Calculated properties

Compound, Space group, Case, Functional, Result
hydrogen bromide phase III, -, at 0.5 GPa, vdW-DF-cx, lowest optical phonon frequency at Γ (imaginary shown as negative) 51.67 cm^-1
Al1 Au4 Ca2 Ga1 Mg2, C222, -1.5% biaxial strain in the (010) plane, DFT-PBEsol, lowest optical phonon frequency at Γ (imaginary shown as negative) 37.43 cm^-1
Mg3Cd2HgTe6, P3m1, -, DFT (r2SCAN), lowest optical phonon frequency at Γ (imaginary shown as negative) 17.84 cm^-1; mean κ_lat (T = 300 K) 2.668 W/(m K); lattice thermal conductivity (κxx + κyy + κzz)/3 at room temperature with one isotope per element 2.736 W/(m K)
N4 Nb1 Ti1 Zr2, Pmm2, -, DFT-PBEsol, lowest optical phonon frequency at Γ (imaginary shown as negative) 145.0 cm^-1
Ge1 Hf2 O8 Ti1, Cmm2, -, DFT-PBEsol, lowest optical phonon frequency at Γ (imaginary shown as negative) 76.42 cm^-1; mean κ_lat (T = 300 K) 6.091 W/(m K); lattice thermal conductivity (κxx + κyy + κzz)/3 at room temperature with one isotope per element 6.111 W/(m K)
B2 Ga2 In1 P5, R3m, -, DFT-PBEsol, lowest optical phonon frequency at Γ (imaginary shown as negative) 49.27 cm^-1
Mg5 O6 Zn1, R32, +0.5% biaxial strain in the (0001) plane, DFT-PBEsol, lowest optical phonon frequency at Γ (imaginary shown as negative) 175.6 cm^-1; mean κ_lat (T = 300 K) 24.54 W/(m K); in-plane (⊥ c) lattice thermal conductivity at room temperature 18.31 W/(m K); lattice contribution to the c-axis thermal conductivity at room temperature 36.99 W/(m K); lattice thermal conductivity (κxx + κyy + κzz)/3 at room temperature with one isotope per element 25.30 W/(m K)
Cd1 Li2 Se4 Si1, I-4, "-2.4% uniaxial strain along [100], other dimensions held", DFT-PBEsol, lowest optical phonon frequency at Γ (imaginary shown as negative) 49.57 cm^-1
Ga3AlN2P2, Cm, "+1.5% uniaxial strain along [010], other dimensions held", DFT (r2SCAN), lowest optical phonon frequency at Γ (imaginary shown as negative) 89.70 cm^-1
Al1 Cu1 Ni1 Ti1, F-43m, +1% biaxial strain in the (001) plane, HSE12s, lowest optical phonon frequency at Γ (imaginary shown as negative) 129.6 cm^-1
antimony selenobromide (SbSeBr), P63mc, -, r2SCAN+D3(BJ), lowest optical phonon frequency at Γ (imaginary shown as negative) 20.98 cm^-1
C1 Mo2 V1, P63/mmc, -, PET-OMat-S (machine-learned potential), lowest optical phonon frequency at Γ (imaginary shown as negative) -69.31 cm^-1
La1 Sn1, Cmcm, -, SG4, lowest optical phonon frequency at Γ (imaginary shown as negative) 72.99 cm^-1
Cl1 Ga1 S1, P21/m, on the lattice of AlSCl, rVV10, lowest optical phonon frequency at Γ (imaginary shown as negative) 64.90 cm^-1
Rh4 W1, I4/m, on the lattice of CrRh4, DFT (r2SCAN), lowest optical phonon frequency at Γ (imaginary shown as negative) 146.3 cm^-1
Ir1 Ru2 Ti3, P4/mmm, -, PET-OMAD-S (machine-learned potential), lowest optical phonon frequency at Γ (imaginary shown as negative) 96.75 cm^-1
Hg1 Te3 Zn2, C2, -, DFT (r2SCAN), lowest optical phonon frequency at Γ (imaginary shown as negative) 34.19 cm^-1; mean κ_lat (T = 300 K) 1.061 W/(m K); lattice thermal conductivity (κxx + κyy + κzz)/3 at room temperature with one isotope per element 1.066 W/(m K)
cadmium metavanadate (CdV2O6), Amm2, -, SevenNet-l3i5+D3(BJ) (machine-learned potential), lowest optical phonon frequency at Γ (imaginary shown as negative) 29.58 cm^-1
Cu7 Ge1, Fm-3m, -, hybrid DFT (HSE06), lowest optical phonon frequency at Γ (imaginary shown as negative) 94.66 cm^-1
Cu7Co, Fm-3m, on the lattice of Rh7Co, DFT-PBEsol, lowest optical phonon frequency at Γ (imaginary shown as negative) 92.49 cm^-1
BiInO3, Pna21, +1.5% biaxial strain in the (010) plane, DFT-PBEsol, lowest optical phonon frequency at Γ (imaginary shown as negative) 61.27 cm^-1
Sn4GeSi3, R3m, +4.5% shear strain between [1-100] and [0001], SevenNet-l3i5 (machine-learned potential), lowest optical phonon frequency at Γ (imaginary shown as negative) 24.80 cm^-1
Ba1 Cd1 Ir2, R-3m, -, DFT-PBEsol, lowest optical phonon frequency at Γ (imaginary shown as negative) 37.69 cm^-1
CsK4CuO2Se, P4/mmm, -0.75% uniaxial strain along [001], r2SCAN+D3(BJ)-ATM, lowest optical phonon frequency at Γ (imaginary shown as negative) 52.81 cm^-1; ⟨ε∞⟩ 3.215; zero-frequency electronic refractive index (directional average) 1.793
Au2 Ge2 Sc1 Y1, P3m1, +0.8% biaxial strain in the (0001) plane, DFT-PBEsol, lowest optical phonon frequency at Γ (imaginary shown as negative) 69.76 cm^-1
Ni2Cu2Sn, I4mm, -, hybrid DFT (HSE06), lowest optical phonon frequency at Γ (imaginary shown as negative) 107.1 cm^-1
InGa4PAs4, R3m, at 1 GPa, DFT (r2SCAN), lowest optical phonon frequency at Γ (imaginary shown as negative) 39.27 cm^-1
S2 Se1 Te1 Ti2, P3m1, -, rVV10, lowest optical phonon frequency at Γ (imaginary shown as negative) 31.18 cm^-1
Ga1 Mn1 O8 P2, C2, -, PET-OMat-S (machine-learned potential), lowest optical phonon frequency at Γ (imaginary shown as negative) 75.83 cm^-1
Al4 Ni1, R-3m, -, hybrid DFT (HSE06), lowest optical phonon frequency at Γ (imaginary shown as negative) 96.31 cm^-1
Ni1 Te1 W1, P3m1, -, rVV10, lowest optical phonon frequency at Γ (imaginary shown as negative) 96.95 cm^-1
Ba1 La2 O6 Sn1, R3, -, DFT-PBEsol, lowest optical phonon frequency at Γ (imaginary shown as negative) 82.48 cm^-1; ⟨ε∞⟩ 4.409; zero-frequency electronic refractive index (directional average) 2.100; extraordinary minus ordinary refractive index -0.074